Simulation summary

We ran PW91 on the (11-20) surface of BeZnO2 (P3m1) (8.9 Å film) and found that its ionization energy is 5.91 eV.